K2CaBr4 in C2/m was studied in HSE06, where its computed band gap equals 5.38 eV.